amorphous InGaZnO_x (In/Ga/Zn molar ratio 10/1/1), In atom (bonded to 4 O; to 5 O without the defect; 2.51 Å from the defect) at an O vacancy holding two H (charge +2; as one H on metal and a hydroxyl; the missing O was bonded to 3 In and 1 Ga; nearest metals Ga at 1.8 Å, In at 2.2 Å, In at 2.5 Å, In at 2.8 Å and In at 3.6 Å) by DFT-r2SCAN (remark: not checked against measurements; a learned potential made the glass; includes a lasting rearrangement of the glass; without the cell's charged background, about 0.2 eV higher per unit of positive charge; with the core hole its sign may differ) => initial-state In 1s core-level binding energy shift relative to the In average in the defect-free film 0.42 eV, initial-state chemical shift of the In 1s XPS binding energy from the same atom's defect-free value 0.20 eV
free-standing (101) slab of nonpolar orthorhombic (Pbcn) ZrO2 with 5 cation layers, Miller indices referred to a 5.0 × 5.6 × 5.2 Å cell, clean surface by PBEsol on r2SCAN+rVV10 geometries (remark: not checked against measurements; the Pbcn crystal isn't quite a minimum; it may have no barrier to the lower form; only metastable) => surface energy (mean of both faces) 1.46 J/m2, abs(E_vac(top face) − E_vac(bottom face)) 0.34 eV
Ti2CN (#141), point defect Pt_i, ordered alloy by PBEsol on r2SCAN geometries (remark: not checked against measurements; it pushes an atom of N off its site) => Pt defect formation energy (reference: elemental bulk Pt) 9.22 eV
MgZn3Se4 (#215), point defect Bi_Mg, ordered alloy by DFT-HSE06 => E_ZPL (hole capture, initial charge 0) 2.30 eV, d_FC (hole capture, initial charge state 0) 0.78 eV, avg. phonon energy (h⁺ capture at q = 0) 13 meV, Huang–Rhys factor (lower bound) for hole capture in the 0 charge state 58.8, classical hole capture barrier from the configuration coordinate diagram (initial charge 0) 0.73 eV, E_em (radiative h⁺ capture, initial charge 0) 1.51 eV
non-crystalline Ga-Zn oxide of metal composition Ga:Zn = 2:1, O atom (bonded to 2 Ga and 1 Zn; 3.53 Å from the defect) at interstitial H (charge +1; as a hydroxyl; nearest metals Ga at 2.3 Å, Ga at 2.4 Å, Ga at 2.6 Å, Ga at 3.3 Å and Ga at 3.3 Å) by HSE06 on r2SCAN geometries (remark: such values missed their lab check; a learned potential made the glass) => C_Q(¹⁷O) 4.84 MHz
α-cristobalite SiO2(101) slab bearing 4.9 single silanols (≡Si-OH) per square nanometer of surface, band of the umbrella of CH3 bonded to Si (2 modes per cell) at the reacting site after the step O-H* + SiMe3(NC4H8) → O-SiMe2(NC4H8)* + CH4, in-plane cell area of 1.6 nm² by DFT-PBEsol (remark: not checked against measurements; the product may have lower forms) => IR intensity per cell from the dynamic dipole normal to the surface 7.7 km/mol
Nb(CH3)3Cl2* → Nb(CH2)(CH3)2Cl2* + H* on the Si-terminated NbSi2(10-12) surface with 3.3 N(CH3)2/nm² preadsorbed, in-plane cell area 1.53 nm² by rev-vdW-DF2 (remark: the layer rearranges into a higher form than its reference, and a lower one may exist; the search may have missed a lower arrangement of the layer) => C-H bond length in the transition state (breaking bond) 1.71 Å, absolute value of the transition-state imaginary frequency, frozen slab 783 cm⁻¹, net Bader charge of the adsorbate at the transition state -1.63 e, zero-point energy contribution to the forward activation barrier -0.14 eV
WSi2 (I4/mmm), Ir on W's site by RPBE on r2SCAN geometries (remark: not checked against measurements; may not be converged with the cell's size) => solution energy of Ir relative to bulk Ir and bulk W 1.12 eV
the reaction Ta(CH3)3Cl2* → Ta(CH3)3Cl* + Cl* on Al-terminated Al3Ta(110) precovered with 5.0 C2H5 per nm², 1.4 nm² cell by harmonic transition-state theory on r2SCAN+rVV10//rev-vdW-DF2 (remark: the same calculation in rev-vdW-DF2 missed its lab check on clean surfaces' barriers; the barrier may be too high, as the path starts above the reactants' lowest state; the layer rearranges into a higher form than its reference, and a lower one may exist; may be too fast, as any rise to the separated fragments isn't counted) => log10 k_f(200 °C) in s⁻¹ 2.6, log10 k_f(300 °C) in s⁻¹ 4.6, log10 k_f(400 °C) in s⁻¹ 5.9, log10 of the reactive uptake coefficient at 300 °C, excluding site blocking by the layer -8.9
non-crystalline Ga-Zn oxide of metal composition Ga:Zn = 1:2, nearest metal to an H on metal at interstitial H (charge -1) by r2SCAN ΔSCF (remark: not checked against measurements; a learned potential made the glass; without the cell's charged background, about 0.2 eV higher per unit of positive charge; some sites include a lasting rearrangement of the glass; most sites probably have a lower form) => Zn 2p core-level shift (CLS) from the mean Zn 2p binding energy of the defect-free film, averaged over the 19 sites with 3 O and 1 H nearest neighbours 0.02 eV, Zn 2p core-level shift (CLS) from the mean Zn 2p binding energy of the defect-free film, averaged over the 3 sites with 4 O and 1 H nearest neighbours -0.17 eV
Ge-alloyed polar Pca2₁ Hf0.75Zr0.25O2 with Ge on 3.12% of cation sites, cell relaxed to zero stress, single Hf23Zr8GeO64 SQS, all units switched together via the tetragonal structure by r2SCAN+rVV10 => mean anion travel with respect to the cation sublattice 0.531 Å, Z* of an anion averaged over its travel -1.94 e
oxygen vacancy near the a-SiO2/β-Ga2O3(-201) interface, 0.9 Å into the β-Ga2O3 from interface 2, at a site bonded to 3 Ga, Fermi level at the VBM of β-Ga2O3, against O2 molecules by DFT-HSE06 (remark: one site in one model; not checked against measurements) => defect formation energy in charge state +1 2.22 eV, defect formation energy in charge state 0 4.13 eV
clean monoclinic HfO2(001) surface, surface Hf atom (bonded to 5 O, and to 3 F of the adsorbate; 1.1 Å below the adsorbate-free surface's top heavy atom) beside intact adsorbed WF6, adsorbed at a surface density of 0.95 × 10¹⁴ per cm² by HSE06 ΔSCF on r2SCAN+rVV10 geometries (remark: its lab check passed, but had no case like this; the surface is metastable, as it has a lower form; at best metastable, as a reacted form is lower; a bond of the surface opens; less sure for a transition metal in a compound) => Hf 4f7/2 binding energy shift relative to the substrate peak 0.62 eV
zinc blende GaAs (#216), point defect Fe_Ga, net spin moment: 5 μB for charge 0, 4 μB for charge -1 by DFT-HSE06 (remark: such values missed their lab check) => Franck–Condon shift d_FC in charge state 0, from the geometry of charge state -1 0.08 eV, Huang–Rhys factor S for relaxation in charge state 0 from the geometry of charge state -1 3.6, effective phonon frequency ħΩ for charge state 0 in the 0/-1 configuration coordinate diagram 20 meV, Franck–Condon shift d_FC in charge state -1, from the geometry of charge state 0 0.08 eV, Huang–Rhys factor S for relaxation in charge state -1 from the geometry of charge state 0 3.6, effective phonon frequency ħΩ for charge state -1 in the 0/-1 configuration coordinate diagram 21 meV
bare Ru(0001), band of the rock of CH3 bonded to Al (mixed with the Al-C stretch of CH3 bonded to Al; the higher in wavenumber of 2 such; one mode per cell) at the reacting site after the step AlMe3 → AlMe2* + Me*, 1.0 nm² cell by r2SCAN+rVV10 (remark: such values missed their lab check in r2SCAN+rVV10; the product may have lower forms) => harmonic frequency 671 cm⁻¹
additional H atom in a-Ru72B28, single model, ground-state site, Ru neighbours (1.88, 1.91, 1.91, 1.97, 2.29 Å), ZPE not included by DFT-r2SCAN (remark: this method missed its lab check on diffusion barriers; a learned potential made the glass) => ΔE_sol per atom from H2(g) at the lowest-energy site 0.16 eV